Calculated properties

ωB97X-D3(BJ) predicts that gaseous ZnEt(CF3)⁻ (doublet, anion of: ethyl(trifluoromethyl)zinc) has a zero-point energy of 2.059 eV.